rutile TiO2 with 1 Hf for Ti in 8 formula units, stress-free, space group C2/m, the ideal rutile cell's axes a ≤ b | r²SCAN+rVV10 (remark: not checked against measurements) | unit cell parameter a: 4.621 Å | b lattice parameter: 4.621 Å | c lattice parameter: 2.987 Å | formula unit volume Vfu: 31.88 Å^3 | greatest deviation of any interaxial angle from 90°: 0.5 deg